Q: What does optB88-vdW//r2SCAN+rVV10 give for tricarbonyl(trimethylenemethane)ruthenium adsorbed on a full inhibitor layer of benzoic acid (bound by PhCOOH → C7H5O2* + ½ H2; 1.9 per nm²) on bare Ru(0001) (1.57 nm² cell) (remark: not checked against measurements)?
A: The non-dissociative adsorption energy (negative if bound) is -0.73 eV.